{"formula": "bond-breaking step NH₃* → NH₂* + hydrogen adatom on iridium (111) with a preadsorbed CH₂CHCH₂ density of 2.9 nm⁻²", "case": "1.03 nm² cell", "xc": "harmonic transition-state theory on RPBE//rev-vdW-DF2", "log10(k_rev/s⁻¹) at 300 °C, per site at unit coverages": 5.5, "decadic logarithm of the reactive sticking coefficient at 300 °C in the absence of blocking by the layer": -13.3}